First-principles data

boron oxide (B2O3) (Pbcn) / G0W0 from r²SCAN / least direct gap by G0W0 from r2SCAN 12.29 eV / excess of the least direct gap over the band gap by G0W0 from r2SCAN 0.24 eV
AcS2 (P2_1/c) / G0W0 from r²SCAN / least direct gap by G0W0 from r2SCAN 2.66 eV / excess of the least direct gap over the band gap by G0W0 from r2SCAN 0.60 eV
Cs3LiGe4 (Pnma), start: r²SCAN / G0W0 from r²SCAN / least direct gap by G0W0 from r2SCAN 2.06 eV / excess of the least direct gap over the band gap by G0W0 from r2SCAN 0.00 eV
PbRb2Sn (C2/c), start: r²SCAN / G0W0 from r²SCAN / least direct gap by G0W0 from r2SCAN 1.58 eV / excess of the least direct gap over the band gap by G0W0 from r2SCAN 0.13 eV
LiLu(NO3)3Cl (P1) / G0W0 from r²SCAN / least direct gap by G0W0 from r2SCAN 8.34 eV / excess of the least direct gap over the band gap by G0W0 from r2SCAN 0.00 eV
Cs4HgP2 (R-3m), start: r²SCAN / G0W0 from r²SCAN / least direct gap by G0W0 from r2SCAN 2.05 eV / excess of the least direct gap over the band gap by G0W0 from r2SCAN 0.31 eV
Ca2ClFO (I-4m2), start: r²SCAN / G0W0 from r²SCAN / least direct gap by G0W0 from r2SCAN 5.58 eV / excess of the least direct gap over the band gap by G0W0 from r2SCAN 0.27 eV
Ag3Ge3P6Sn2 (I-43m) / G0W0 from r²SCAN / least direct gap by G0W0 from r2SCAN 0.60 eV / excess of the least direct gap over the band gap by G0W0 from r2SCAN 0.02 eV
F22H6NRbSi2Sr (P1), start: r²SCAN / G0W0 from r²SCAN / least direct gap by G0W0 from r2SCAN 10.96 eV / excess of the least direct gap over the band gap by G0W0 from r2SCAN 0.00 eV
CaB2O4 (P21), start: r²SCAN / G0W0 from r²SCAN / least direct gap by G0W0 from r2SCAN 9.90 eV / excess of the least direct gap over the band gap by G0W0 from r2SCAN 0.06 eV
H3O3Tl (R-3), start: r²SCAN / G0W0 from r²SCAN / least direct gap by G0W0 from r2SCAN 2.80 eV / excess of the least direct gap over the band gap by G0W0 from r2SCAN 0.20 eV
RbLi(NO3)2 (I-42d) / G0W0 from r²SCAN / least direct gap by G0W0 from r2SCAN 8.15 eV / excess of the least direct gap over the band gap by G0W0 from r2SCAN 0.00 eV
PdSiS3 (Pbam), start: r²SCAN / G0W0 from r²SCAN / least direct gap by G0W0 from r2SCAN 2.61 eV / excess of the least direct gap over the band gap by G0W0 from r2SCAN 0.19 eV